| formula | space group | system | method | result |
|---|---|---|---|---|
| Bi2Sb2STe5 | No. 160 | -1% uniaxial deformation along [11-20] | LDA | directionally averaged hole effective mass (harmonic mean) 0.189 m_0 |
| Ca6SO2Cl6 | No. 162 | - | rVV10 | directionally averaged hole effective mass (harmonic mean) 1.200 m_0; isotropic shear modulus μ (Hill approximation) 14.56 GPa; Young's modulus (Voigt–Reuss–Hill average) 37.72 GPa; C11 73.30 GPa; C12 29.27 GPa |
| TiSn3S7Se | No. 160 | +1% uniaxial deformation along [0001] | PBEsol | directionally averaged hole effective mass (harmonic mean) 0.808 m_0; strain energy per atom 0.493 meV per atom; uniaxial stress σ (positive in tension) 0.756 GPa |
| Hf2ZrSn2Se10 | No. 164 | - | EV93 | directionally averaged hole effective mass (harmonic mean) 0.310 m_0 |